First-principles data

At the r2SCAN+rVV10//rev-vdW-DF2 level, *IrF6 → *IrF5 + *F over Ir(111) (remark: the same calculation in rev-vdW-DF2 missed its lab check) shows an activation energy (E_a) relative to the adsorbed reactant state of 0.16 eV and a TS energy vs. gas-phase reactant of -2.75 eV. According to PBE0-D3(BJ)//ωB97X-D3(BJ), Br atom elimination from GeFBr upon gas-phase electron capture to leave the GeF⁻ anion (remark: not checked against measurements) has a 0 K thermochemical threshold energy of 2.59 eV. According to r2SCAN+rVV10, a free-standing Hf0.5Zr0.5O2 slab (parent phase: polar orthorhombic Pca21, orientation: (001), cation layers: 6) (polar axis c, Hf and Zr in alternate planes, with 2 × (O replaced by 2 F) on each face per 26 Å² cell, faces named by its polarization as cut) (remark: not checked against measurements; the film left that phase as it relaxed, and what it became depends on the search) has an area-normalized excess energy ΔE/2A (average of both faces, relative to the crystal and free HF and H2O at 0 K) of -1.424 J/m2, an excess energy over the bulk monoclinic (P21/c) polymorph and free HF and H2O molecules at 0 K of -352.5 meV per cation and an E_vac at the face with positive polarisation charge referenced to E_vac at the face with negative polarisation charge of 0.00 eV. At the r2SCAN meta-GGA level, an In atom (bonded to 6 O; 2.80 Å from the defect) at interstitial H (charge -1; as H on metal; nearest metals Zn at 1.6 Å, Zn at 1.8 Å, In at 2.6 Å, In at 2.8 Å and Zn at 3.2 Å) in a-In-Zn-O (cation ratio In:Zn = 1:1) (remark: such values missed their lab check, which had only other elements; a learned potential made the glass; usually not the lowest form at this charge; includes a lasting rearrangement of the glass; the sign means little, as η is near 1) shows a ¹¹⁵In C_Q of 89 MHz and a quadrupolar asymmetry of 0.92. At the r2SCAN + T-matrix and Boltzmann transport level, In replacing Be in wurtzite BeO in P6_3mc (charge +1, no free-carrier scattering, 1e20 defects/cm³, averaged over directions) (remark: this method missed its lab check on dopants that give free carriers; the defect's scattering is probably a little low) shows a LTC at 300 K with the defect modelled solely by changes in interatomic force constants of 182 W/mK. According to r2SCAN meta-GGA, an O vacancy near the interface of monoclinic HfO2 with its (001) face on amorphous SiO2 (2.2 Å into the amorphous SiO2 from interface 1, total charge 0, reaction: among the atoms of Si-Si + a free H atom, a step that breaks Si-Si and Si-O and forms Si-H) (remark: one path at one site in one model; a more direct path may be much lower; the start is hardly a minimum; not checked against measurements) has an E_a,fwd of 0.03 eV. According to r2SCAN+rVV10, the reaction Si-N + H2S → Si-SH + H-N of one molecule with one Si-N bond in hydrogenated silicon nitride glass (SiN:H, H atomic fraction 20%) represented by Si44N62H26 (at one 1.79 Å bond picked for a low transition state, with the attacked Si bonded to 1 H and 3 N, and the leaving N to 1 H and 2 Si at angles of 119° and 126° to the bond, at the transition state) (remark: the glass is a bond-switching model) has an imaginary frequency ω_i of the unstable mode in an otherwise rigid glass of 652 cm^-1, a r(Si_attacked–N_leaving) of 1.89 angstrom, a Si–S_mol distance at the attacked Si of 3.14 angstrom, a distance of the transferred hydrogen atom from the molecule's sulfur atom of 1.58 angstrom and a N···H distance (leaving atom to transferred atom) of 1.34 angstrom. At the DD-PBE0 on HSE06 geometries level, Al replacing Hf complexed with the O vacancy in monoclinic HfO2 in P2_1/c (charge 0, spin 1/2, on the O site with 3 Hf at a mean 2.08 Å, about C1 symmetry, nucleus: O with 1 Al at 1.84 Å and 2 Hf at 2.04 to 2.14 Å, 4.02 Å from the atom with the most spin) shows a ¹⁷O A_iso of -11.4 MHz, an anisotropic part b of the ¹⁷O hyperfine interaction (A∥ = a_iso + 2b) of -1.46 MHz, an eQV_zz/h at the ¹⁷O nucleus of -1.45 MHz and a Voronoi spin population of the atom of 0.026 electrons. At the r2SCAN+rVV10//rev-vdW-DF2 level, *MoO(OH) + *H → *MoO + *H2O on Mo(111) (remark: the same calculation in rev-vdW-DF2 missed its lab check; the saddle is only one stage's, and another may be higher; DFT didn't follow the whole path) shows a barrier height from the separately adsorbed reactants of 2.14 eV. At the LAK on r2SCAN geometries level, an H atom (neighbours Zn at 1.66 Å (which has 3 O), Zn at 1.74 Å (3 O), Zn at 2.12 Å (3 O); nearest O at 2.80 and 2.83 Å) at an O vacancy holding one H (charge +1; as H on metal; the missing O was bonded to 1 Ga and 3 Zn; nearest metals Zn at 1.5 Å, Zn at 2.1 Å, Zn at 2.1 Å, Ga at 2.4 Å and Zn at 3.4 Å) in a-Ga-Zn-O (cation ratio Ga:Zn = 1:5) (remark: such values missed their lab check, which had only other elements; a learned potential made the glass; the sign means little, as η is near 1) shows a quadrupolar coupling C_Q(²H) of -0.046 MHz and a quadrupolar asymmetry of 0.93. At the HSE06-D3//r2SCAN+rVV10 level, HCl on clean GaAs(110) (coverage 0.74 per nm², reacted: split into Cl (on Ga) and H (on As), 1 Cl-H bond opened) (remark: the same calculation in r2SCAN+rVV10 missed its lab check; other products may be lower) shows a reactive chemisorption energy, gas-phase reference (negative = exothermic) of -1.11 eV. At the PBE0-D3(BJ)/SMD//B3LYP-D4 with no outer waters level, the aqueous conversion of [Sr(NH2OH)(H2O)7]²⁺ (dodecahedral, singlet, ligand bound by 1 amine N, protonated at O on N) to [Sr(NH2OH)(H2O)6]²⁺ (capped octahedral, singlet, ligand bound by 1 amine N, protonated at O on N) (balanced by liquid water; ligand, in any protonation state: hydroxylamine) (remark: not checked against measurements) shows a standard Gibbs energy difference (products − reactants) at 25 °C of 15.6 kJ mol⁻¹. At the r2SCAN+rVV10 level, acetylacetone (enol) adsorbed on TiN(111), with a full layer of O in the places of the next N, and H on one O in three (coverage 1.08 per nm², intact) (remark: not checked against measurements; an idealized termination) shows an adsorption energy E_ads (negative = exothermic) of -1.06 eV. At the rev-vdW-DF2 level, the reaction Ti(N(CH3)2)Cl2* → Ti(N(CH3)2)Cl* + Cl* on Si-terminated C54-TiSi2(111) (remark: this method missed its lab check) shows an activation energy (E_a) relative to the adsorbed reactant state of 0.45 eV. At the transition-state theory on ωB97M-V//r2SCAN+rVV10 level, the reaction [C6H4N3]* + MoO2Cl2 → Cl* + [C6H4N3]MoO2Cl at a full inhibitor layer of benzotriazole (bound by benzotriazole + OH* → C6H4N3* + H2O; 2.1 per nm²) on a-SiO2 slab with 4.1 surface OH per nm² (1.45 nm² cell, gas at 10 Pa) (remark: not checked against measurements; an unconfirmed saddle; one patch of a glass that a learned potential made; the slab has a lower form; with estimated vibrations) shows a common logarithm of the net per-site reaction rate in s⁻¹ at 250 °C, competition from other reactions ignored of -2.2, a common logarithm of the net per-site reaction rate in s⁻¹ at 400 °C, competition from other reactions ignored of -1.8 and a common logarithm of the net per-site reaction rate in s⁻¹ at 550 °C, competition from other reactions ignored of -1.5. At the r2SCAN+rVV10 level, Ti-substituted Pca2₁ HfO2, 6.25% of cation sites ((001) film at 0% biaxial strain, one quasi-random Hf30Ti2O64 cell) shows a mass density ρ of 10.235 g/cc and an effective polar phonon wavenumber of 301 cm^-1. According to HSE06 ΔSCF on r2SCAN geometries, an In atom (neighbours O at 2.13, 2.13, 2.14 and 2.14 Å; H at 1.83 Å; nearest metal Zn at 3.16 Å; 1.83 Å from the defect) at interstitial H (charge -1; as H on metal; nearest metals In at 1.8 Å, Zn at 2.1 Å, In at 2.6 Å, Zn at 2.8 Å and In at 3.0 Å) in amorphous phase of In-Ga-Zn-O with 4:1:1 cation stoichiometry (remark: not checked against measurements; a learned potential made the glass; usually not the lowest form at this charge; without the cell's charged background, about 0.2 eV higher per unit of positive charge) has an indium 3d core-level binding energy minus its mean value in the film without defects of -0.05 eV. According to rev-vdW-DF2, *CH2C(C)C(CH)CH2 + *O → *CH2C(C)C(C)CH2 + *OH on Ru(10-15) (remark: not checked against measurements) has a Δ_rE for separately adsorbed species of -0.04 eV. At the r2SCAN + Boltzmann transport with a constant mean free path level, intermetallic Nb5GaSn2 in I4/mcm (r2SCAN structure) (remark: this method missed its lab check; the bands' parts of the mean Hall coefficient nearly cancel, so unequal scattering could change even its sign) shows a Hall carrier concentration n_H at 295 K (from the magnitude of the mean R_H) of 3.94 ×10²² cm⁻³ and a μ_H/λ at 295 K (mean free path λ in nm) of 0.731 cm² V⁻¹ s⁻¹. According to PBEsol on rescaled r2SCAN geometries, a freestanding (10-10) thin film (t = 3.09 nm) of Os in P6_3/mmc (26 atomic layers, both faces Os-terminated and cut 0.79 Å above the next layer, 300 K, current along [0001]) (remark: not checked against measurements; functionals differ widely on its moments) has a ballistic Landauer conductance per width of 39.5 G₀/nm, a specific ballistic conductance G_b/A of 0.994 ×10¹⁵ S/m², a ballistic conductance per unit area normalised by its bulk value of 0.688 and a σ/σ_bulk (same constant τ) of 0.519. According to HSE06 on r2SCAN geometries, an O atom (neighbours Ga at 1.86 Å (which has 3 O), Ga at 1.89 Å (5 O), Zn at 1.93 Å (4 O); 2.48 Å from the defect) at an O vacancy (charge 0; the missing O was bonded to 2 Ga and 1 Zn; nearest metals Ga at 1.5 Å, Ga at 1.6 Å, Zn at 2.1 Å, Zn at 3.4 Å and Ga at 3.5 Å) in amorphous In-Ga-Zn oxide (In:Ga:Zn = 1:2:1) (remark: such values missed their lab check; a learned potential made the glass; the sign means little, as η is near 1) has a ¹⁷O NMR quadrupolar coupling parameter C_Q of -5.60 MHz and a quadrupolar asymmetry of 0.99. According to HSE06 hybrid DFT, a F interstitial in tetragonal O3PbTi in P4mm (remark: a lower state may be missing; the host's gap is unsure; the guest may have taken a host atom's site; this method missed its lab check) has a (+/-) CTL above the VBM of 0.94 eV and a (+/-) CTL below the CBM of 2.20 eV. At the rev-vdW-DF2 level, CoSi(100) (Co/Si termination) with an N,N'-dimethylacetamidinate adlayer (1.17 nm² cell, Me-amd: N,N'-dimethylacetamidinate) shows a work function at an adsorbate density of 0.9 nm⁻² of 3.71 eV, a mean Bader charge per adsorbate at 0.9 per nm² of -0.65 e, a work function at an adsorbate density of 1.7 nm⁻² of 3.08 eV, a mean Bader charge per adsorbate at 1.7 per nm² of -0.69 e, a work function at an adsorbate density of 2.6 nm⁻² of 2.69 eV and a mean Bader charge per adsorbate at 2.6 per nm² of -0.72 e. According to RPBE-D3//r2SCAN+rVV10, Si2H6 adsorbate on a fluorinated α-Al2O3(0001) slab, 15.3 bridging F atoms/nm² (coverage 0.73 per nm², intact) (remark: not checked against measurements) has an adsorption energy E_ads (negative = exothermic) of -0.25 eV. According to DD-PBE0 on HSE06 geometries, P replacing O in beta-Ga2O3 (charge +2, spin 1/2, on the O site with 3 Ga at a mean 1.91 Å, about C1 symmetry, nucleus: O with 3 Ga at 1.82 to 1.92 Å, 3.07 Å from the atom with the most spin) (remark: this charge is never the stable one) has a ¹⁷O A_iso of -13.2 MHz, an anisotropic part b of the ¹⁷O hyperfine interaction (A∥ = a_iso + 2b) of -5.07 MHz, an eQV_zz/h at the ¹⁷O nucleus of 6.63 MHz and a Voronoi spin population of the atom of 0.031 electrons. According to r2SCAN+rVV10, the etch step CF3I(g) → CF3 (on 1 O and 1 Ti) + I (on 1 Ti) (CF3I breaking its C-I bond) on TiO2 termination of the clean tetragonal SrTiO3(001) surface (1.21 nm² cell) has a Bader atomic charge of the reacting titanium atom in the transition-state structure of 2.25 e, a Bader atomic charge of the reacting oxygen atom in the transition-state structure of -1.09 e, a Bader atomic charge of the reacting carbon atom in the transition-state structure of 1.95 e and a Bader atomic charge of the reacting iodine atom in the transition-state structure of -0.23 e. According to RPBE//rev-vdW-DF2, the reaction Mo(cyclo[CCHCHCHCHCH])* → Mo* + cyclo[CCHCHCHCHCH]* on Si-terminated hexagonal MoSi2(10-11) (remark: the saddle has no imaginary mode on a rigid slab) has an activation energy (E_a) relative to the adsorbed reactant state of 1.36 eV. At the transition-state theory on optB88-vdW//r2SCAN+rVV10 level, the reaction RuCpEt(CO)2 → Ru(C5H5)(CO)2* + Et* (RuCpEt(CO)2 = dicarbonyl(cyclopentadienyl)(ethyl)ruthenium) on amorphous WO3 with 4.1 OH/nm² (model of the native oxide on W) (1.46 nm² cell, gas at 10 Pa) (remark: r2SCAN+rVV10 missed its lab check on sticking probabilities; from a constrained structure, not a true saddle; one patch of a glass that a learned potential made; the product can fall back, so it assumes a further step that takes 1 s; with estimated vibrations) shows a common logarithm of the net per-site reaction rate in s⁻¹ at 150 °C, competition from other reactions ignored of -12.4, a common logarithm of the net per-site reaction rate in s⁻¹ at 250 °C, competition from other reactions ignored of -12.7, a common logarithm of the net per-site reaction rate in s⁻¹ at 350 °C, competition from other reactions ignored of -12.9 and a common logarithm of the net per-site reaction rate in s⁻¹ at 450 °C, competition from other reactions ignored of -13.0. At the ωB97M-V//r2SCAN+rVV10 level, trisilylamine adsorbed on β-Si3N4(0001) with 6.0 F and 6.0 NH per nm² (coverage 0.67 per nm², intact) (remark: not checked against measurements) shows an adsorption energy E_ads (negative = exothermic) of -0.59 eV. At the r2SCAN+rVV10 level, isolated Au atom on substrate-free 1H-WS2 single layer with a same-side S vacancy pair on nearest-neighbour sites of the upper face (at the transition state for passing through) shows a deformation energy, E_def, of the 2D sheet of 6.30 eV. At the harmonic transition-state theory on RPBE//rev-vdW-DF2 level, SiI3CH2CHCH2* ⟶ SiI2CH2CHCH2* + I* at the Si-terminated (011) facet of IrSi (lattice constants b < a < c) shows a log10 of the reverse rate coefficient in s⁻¹ per surface site at 300 °C, for unit coverages of the reacting species of -7.8 and a base-10 logarithm of the reactive sticking coefficient at 300 °C of -13.8. According to LAK, LaIr2Si2 in I4/mmm (r2SCAN structure) has an areal ballistic conductance for transport normal to the (001) plane of 0.524 ×10¹⁵ S/m², an areal ballistic conductance for transport normal to the (100) plane of 0.311 ×10¹⁵ S/m², an areal ballistic conductance for transport normal to the (110) plane of 0.301 ×10¹⁵ S/m², an areal ballistic conductance for transport normal to the (101) plane of 0.356 ×10¹⁵ S/m² and an areal ballistic conductance for transport normal to the (111) plane of 0.331 ×10¹⁵ S/m².